## amorphous SiO$_2$ with 4.1 Si-CH$_3$ groups/nm², C atom (in a molecule with no bond to the surface; bonded to H and 2 C; one of 5 alike) of intact adsorbed SiPh(OMe)3, areal coverage of 0.69 per square nanometer
r2SCAN ΔSCF on r2SCAN+rVV10 geometries results
remark: not checked against measurements; one small patch, and a learned potential made the glass
core-level C 1s binding-energy shift (relative to C bonded to H and 2 C in gaseous SiPh(OMe)3, 1.39 and 1.39 Å from its heavy neighbours): -1.07 eV
initial-state part of the C 1s shift (relative to C bonded to H and 2 C in gaseous SiPh(OMe)3, 1.39 and 1.39 Å from its heavy neighbours): -0.22 eV
final-state (screening) part of the C 1s shift (relative to C bonded to H and 2 C in gaseous SiPh(OMe)3, 1.39 and 1.39 Å from its heavy neighbours): -0.85 eV

## amorphous Al2O3 with 7.2 OH per nm², C atom (in C8H25MoN4; bonded to 3 H and N; one of 8 alike) of reacted Mo(NMe2)4 (turned into C8H25MoN4 (with H from the slab, on O)), coverage 0.90 per nm²
r2SCAN ΔSCF on r2SCAN+rVV10 geometries results
remark: not checked against measurements; one small patch, and a learned potential made the glass; the surface is metastable, as it has a lower form; other products may be lower
core-level C 1s binding-energy shift (relative to C bonded to 3 H and N in gaseous Mo(NMe2)4): 0.67 eV
initial-state part of the C 1s shift (relative to C bonded to 3 H and N in gaseous Mo(NMe2)4): 1.31 eV
final-state (screening) part of the C 1s shift (relative to C bonded to 3 H and N in gaseous Mo(NMe2)4): -0.64 eV

## Ru(0001) (clean surface), C atom (in CO; bonded to O, and to Ru of the surface) of reacted CoCp(CO)2 (split into C6H5CoO (on Ru) and CO (on Ru)), areal coverage of 0.99 per square nanometer
RPBE ΔSCF on r2SCAN+rVV10 geometries results
remark: not checked against measurements; other products may be lower
core-level C 1s binding-energy shift (relative to C bonded to O and Co in gaseous CoCp(CO)2, after adding the adsorbate-free surface's work function): -2.20 eV

## clean NiSi(010) (Pnma setting, b the shortest axis), C atom (bonded to H and 2 C, and to Si of the surface) of intact adsorbed pyridine, areal coverage of 0.89 per square nanometer
RPBE ΔSCF on r2SCAN+rVV10 geometries results
remark: not checked against measurements; the thin slab distorts; the surface is metastable, as it has a lower form
core-level C 1s binding-energy shift (relative to C bonded to H and 2 C in gaseous pyridine, 1.39 and 1.39 Å from its heavy neighbours, after adding the adsorbate-free surface's work function): -1.33 eV

## bare Mo(110), C atom (bonded to H and 2 C, and to 2 Mo of the surface; one of 2 alike) of intact adsorbed pyrrole, coverage 0.89 per nm²
r2SCAN ΔSCF on r2SCAN+rVV10 geometries results
remark: not checked against measurements
core-level C 1s binding-energy shift (relative to C bonded to H and 2 C in gaseous pyrrole, after adding the adsorbate-free surface's work function): -1.00 eV
initial-state part of the C 1s shift (relative to C bonded to H and 2 C in gaseous pyrrole, after adding the adsorbate-free surface's work function): 2.22 eV
final-state (screening) part of the C 1s shift (relative to C bonded to H and 2 C in gaseous pyrrole, after adding the adsorbate-free surface's work function): -3.22 eV

## bare monoclinic HfO2(001), C atom (in C2H6Al; bonded to 3 H and Al, and to Hf of the surface) of reacted AlMe3 (split into C2H6Al (on Hf and O) and CH3 (on Hf)), coverage 0.95 per nm²
r2SCAN ΔSCF on r2SCAN+rVV10 geometries results
remark: not checked against measurements; the surface is metastable, as it has a lower form; other products may be lower
core-level C 1s binding-energy shift (relative to C bonded to 3 H and Al in gaseous AlMe3): -0.38 eV
initial-state part of the C 1s shift (relative to C bonded to 3 H and Al in gaseous AlMe3): 1.02 eV
final-state (screening) part of the C 1s shift (relative to C bonded to 3 H and Al in gaseous AlMe3): -1.40 eV

## amorphous Si$_3$N$_4$ bearing 4.3 NH$_2$ groups and 4.3 NH groups per square nanometer, C atom (bonded to 3 H and Al; one of 2 alike) of intact adsorbed AlMe2Cl, areal coverage of 0.86 per square nanometer
r2SCAN ΔSCF on r2SCAN+rVV10 geometries results
remark: not checked against measurements; one small patch, and a learned potential made the glass; the surface is metastable, as it has a lower form
core-level C 1s binding-energy shift (relative to C bonded to 3 H and Al in gaseous AlMe2Cl): -2.84 eV
initial-state part of the C 1s shift (relative to C bonded to 3 H and Al in gaseous AlMe2Cl): -1.87 eV
final-state (screening) part of the C 1s shift (relative to C bonded to 3 H and Al in gaseous AlMe2Cl): -0.97 eV

## bare CoSi2(111), ending in a Si-Co-Si trilayer, C atom (in CH3; bonded to 3 H, and to Si of the surface) of reacted AlMe2Cl (split into CH3AlCl (on Co and Si) and CH3 (on Si)), coverage 0.91 per nm²
PBEsol ΔSCF on r2SCAN+rVV10 geometries results
remark: not checked against measurements; other products may be lower
core-level C 1s binding-energy shift (relative to C bonded to 3 H and Al in gaseous AlMe2Cl, after adding the adsorbate-free surface's work function): -1.47 eV